Simulation summary

We ran PBE+D3 on La4Al3GaO12 (R-3) (remark: doubtful: it includes the strain energy of another functional's geometry) and found that its energy relative to the composition-weighted average of LaGaO<sub>3</sub> and LaAlO<sub>3</sub> in their R-3c forms is 5.107 meV/atom.